DFT results

La2CoIn8 (P4/mmm, tetragonal) was studied in GGA-PBEsol, where its enthalpy of formation equals -0.4 eV atom⁻¹.
Within r²SCAN, Ga4Bi2SeS (I-4m2, tetragonal) is found to have an enthalpy of formation of -0.1 eV atom⁻¹.